substitutional P on the Al sublattice at the NiAl(110)/N-terminated wurtzite AlN(000-1) coincidence interface, one solute atom per 0.93 nm², matched at 8:11 surface cells, rotated by 12.4°, AlN strained by 3.7% and -2.7% by r2SCAN (remark: not checked against measurements; an idealized interface, with no sites tried inside the AlN; the conductor would break within itself first) => ΔE_FS of a substitutional solute, bulk NiAl site to NiAl fracture surface (negative if bound) -1.89 eV
Ti substituting for Ni at the NiAl(110)/Ta-terminated WC-type TaN(0001) coincidence interface, one solute atom per 1.51 nm², matched at 13:20 surface cells, rotated by 16.1°, TaN strained by 1.5% and -0.6% by r2SCAN (remark: not checked against measurements; an idealized interface, with no sites tried inside the TaN; the host has moments that may be an artifact; the conductor would break within itself first) => ΔE_FS of a substitutional solute, bulk NiAl site to NiAl fracture surface (negative if bound) -0.99 eV
Ti_Al substitutional defect at the NiAl(110)/Ru(0001) coincidence-lattice interface, one solute atom per 0.93 nm², matched at 8:15 surface cells, rotated by 30°, Ru strained by -0.2% and -2.2% by r2SCAN (remark: not checked against measurements; an idealized interface, with no sites tried inside the Ru; the conductor would break within itself first) => free-surface segregation energy of a solute on the Ru fracture surface relative to substitution in bulk NiAl, negative if bound 1.47 eV
Mn in place of Ni at the NiAl(110) / 3C-SiC(111) (Si-terminated) coincidence interface, one solute atom per 1.16 nm², matched at 10:14 surface cells, rotated by 10.9°, SiC strained by 1.4% and -0.6% by r2SCAN (remark: not checked against measurements; an idealized interface, with no sites tried inside the SiC; may not be fully relaxed; includes a transfer of charge that parted faces wouldn't have) => FS segregation energy on the SiC side of the fracture with respect to substitutional solute in bulk NiAl (negative favors segregation) -0.28 eV